Crystal  System  Functional  Remark  Quadrupole coupling C_Q of ⁷¹Ga [MHz]
Ga2O3 (amorphous)  Ga atom (bonded to 4 O; to 5 O without the defect; 2.21 Å from the defect) at an O vacancy holding one H (charge +1; as H on metal; the missing O was bonded to 3 Ga; nearest metals Ga at 1.9 Å, Ga at 2.2 Å, Ga at 2.2 Å, Ga at 3.2 Å and Ga at 3.4 Å)  LAK on r2SCAN geometries  such values missed their lab check; a learned potential made the glass  -30.9
amorphous Ga-Zn oxide (Ga:Zn = 5:1)  Ga atom (bonded to 5 O; 3.24 Å from the defect) at interstitial H (charge -1; as a hydroxyl; nearest metals Ga at 2.4 Å, Ga at 2.6 Å, Zn at 2.6 Å, Ga at 2.7 Å and Zn at 2.9 Å)  HSE06 on r2SCAN geometries  such values missed their lab check; a learned potential made the glass; metals trap two of the electrons; includes a lasting rearrangement of the glass  -16.4
a-Ga-Zn-O (cation ratio Ga:Zn = 2:1)  Ga atom (bonded to 5 O at 1.88 to 2.10 Å), quenched structure 5, no defects  LAK on r2SCAN geometries  such values missed their lab check; a learned potential made the glass; the sign means little, as η is near 1  -9.8
a-In-Ga-O (cation ratio In:Ga = 1:2)  Ga atom (bonded to 4 O at 1.81 to 1.92 Å) (the lower in coupling of 2 such), quenched structure 6, no defects  r2SCAN with semicore states  such values missed their lab check; a learned potential made the glass  21.1
amorphous In-Ga-Zn-O (In:Ga:Zn = 1:3:6)  Ga atom (bonded to 4 O; to 5 O without the defect; 3.36 Å from the defect) at interstitial H (charge -1; as a hydroxyl; nearest metals Zn at 2.5 Å, Zn at 2.6 Å, In at 2.7 Å, In at 2.8 Å and In at 3.1 Å)  LAK on r2SCAN geometries  such values missed their lab check; a learned potential made the glass; metals trap two of the electrons, and in HSE06 such forms are almost never as stable as charge +1  -15.0
a-Ga-Zn-O (cation ratio Ga:Zn = 1:1)  Ga atom (bonded to 5 O; 3.48 Å from the defect) at interstitial H (charge -1; as H on metal; nearest metals Ga at 1.6 Å, Zn at 2.2 Å, Ga at 2.5 Å, Zn at 2.9 Å and Zn at 3.0 Å)  HSE06 on r2SCAN geometries  such values missed their lab check; a learned potential made the glass; usually not the lowest form at this charge  -25.4
amorphous Ga-Zn oxide (Ga:Zn = 1:2)  Ga atom (bonded to 4 O at 1.82 to 1.92 Å) (the lower in coupling of 2 such), defect-free, quenched sample 6  LAK on r2SCAN geometries  such values missed their lab check; a learned potential made the glass  -14.2
a-In-Ga-O (cation ratio In:Ga = 2:1)  Ga atom (bonded to 5 O; 3.84 Å from the defect) at an O vacancy (charge +2; the missing O was bonded to 2 In and 2 Ga; nearest metals In at 1.8 Å, Ga at 2.1 Å, In at 2.2 Å, Ga at 2.6 Å and Ga at 3.4 Å)  HSE06 on r2SCAN geometries  such values missed their lab check; a learned potential made the glass; includes a lasting rearrangement of the glass  -16.9